Calculated properties

compound  space group  case  functional  remark  result
cubic columbium carbide  Fm-3m  under [110] uniaxial tensile stress  DFT-PBEsol  past the first instability in r2SCAN  true stress at 25% tensile strain 54.3 GPa; true stress at 27.5% tensile strain 57.1 GPa; true stress at 30% tensile strain 59.3 GPa; true stress at 32.5% tensile strain 60.9 GPa; true stress at 35% tensile strain 62.1 GPa; true stress at 37.5% tensile strain 62.8 GPa
MoO2F2* → MoOF2* + O* on Mo(110) already carrying 10.7 × 10¹⁴ CO/cm²  -  simulation cell of 1.12 nm² in the surface plane  rev-vdW-DF2  this method missed its lab check on clean surfaces' barriers; the layer rearranges into a higher form than its reference, and a lower one may exist; the clean surface was searched harder than the layer  E_TS(covered) − E_TS(clean), both relative to the gas phase 2.53 eV
pre-reactive complex for gas-phase ligand exchange between MoBr4 and SiCl4 to form MoBr3Cl and SiBrCl3  -  2S+1 = 3  r2SCAN-D4//ωB97X-D3(BJ)  not checked against measurements  relative enthalpy at 298 K (vs. separated reactants) -6.5 kJ mol⁻¹
zinc-blende ZnS  F-43m  interstitial Ti  DD-RSH-CAM  a lower state may be missing; the guest may have taken a host atom's site; this method missed its lab check  lowest thermodynamically stable charge state 0.00 e
hexagonal tantalum diboride  P6/mmm  zinc diffusion via vacancies, occupying the Ta lattice site, associated with a missing Ta atom  PBEsol on r2SCAN geometries  the same calculation in r2SCAN missed its lab check; an upper bound  diffusion activation energy at constant vacancy concentration 5.54 eV
gaseous Ni(SiClF2)Cl  -  -  ωB97X-D3(BJ)  -  dipole moment 3.05 D
ZB gallium monoarsenide  -  V_Ga–S_As complex, charge -1, spin 1/2, about Cs symmetry, nucleus: As with 4 Ga at 2.45 to 2.50 Å, 4.17 Å from the atom with the most spin, mean of 2 alike  DD-PBE0 on HSE06 geometries  the isotropic part lacks core polarization  A_iso(⁷⁵As) 14.8 MHz; axial hyperfine interaction parameter b for ⁷⁵As (where A∥ = a + 2b) 15.8 MHz
4H-carborundum  P63mc  Al_Si–Al_Si complex, hh configuration (hexagonal Si site + hexagonal Si site), total magnetic moment 1 μB for q = -1 and 0 μB for q = -2  DFT-HSE06  the pair isn't bound at some charges; such barriers missed their lab check, and real ones can be far lower  classical thermal barrier for electron capture from the 1D configuration-coordinate model, starting charge state -1 1.96 eV; E_b (Marcus), hole capture, q = -2 0.20 eV